{"compound": "adsorbate-free Ru (0001) facet", "system": "surface Ru atom (bonded to H and 9 Ru, and to Al of the adsorbate; level with the adsorbate-free surface's top heavy atom) beside reacted AlHMe2 (split into CH4Al (on Ru) and CH3 (on Ru)), θ = 0.99 nm⁻²", "method": "r2SCAN+rVV10", "remark": "other products may be lower", "Ru–H bond length [Å]": 1.67, "shortest Ru–Ru bond [Å]": 2.61, "Ru-Ru bond length (max) [Å]": 2.81, "Ru–Al bond length to the adsorbate [Å]": 2.51}